| formula | space group | system | method | result | measured |
|---|---|---|---|---|---|
| InTe | P-6m2 | (0001)-plane biaxial strain: +1.5% | PBE+D4 | lowest ω_opt(Γ) (< 0 if imaginary) 11.73 1/cm | - |
| Hf2N7Ti3Zr2 | R3m | - | PET-OMAD-S (machine-learned potential) | lowest ω_opt(Γ) (< 0 if imaginary) 73.65 1/cm | - |
| fluorite-type Cl2Sr | - | (001)-plane biaxial strain: +1% | r²SCAN+D3(BJ)-ATM | lowest ω_opt(Γ) (< 0 if imaginary) 138.6 1/cm; mean high-frequency relative permittivity 2.766; static refractive index n(0) averaged over directions 1.663; optical anisotropy Δn (ne − no) -0.003 | unstrained Cl2Sr (Fm-3m): refractive index 1.6; unstrained Cl2Sr (fluorite, Fm-3m): electronic permittivity 2.72 (low temperature) |
| L12 MnPt3 | - | - | r2SCAN meta-GGA | lowest ω_opt(Γ) (< 0 if imaginary) 119.2 1/cm | - |
| InGa2N3 | I-4m2 | +1% biaxial strain in the (001) plane | CHGNet 0.3.0 (machine-learned potential) | lowest ω_opt(Γ) (< 0 if imaginary) 104.3 1/cm | - |
| C2MoSi | P63mc | (0001)-plane biaxial strain: -2% | DFT (PBE) | lowest ω_opt(Γ) (< 0 if imaginary) 77.95 1/cm | - |
| Ga2LiPd | Fm-3m | (001)-plane biaxial strain: +0.8% | PET-MAD-S 1.6 (machine-learned potential) | lowest ω_opt(Γ) (< 0 if imaginary) 135.7 1/cm | - |
| Mn6PdRu | P-6m2 | - | MACE-MPA-0 (machine-learned potential) | lowest ω_opt(Γ) (< 0 if imaginary) 87.63 1/cm | - |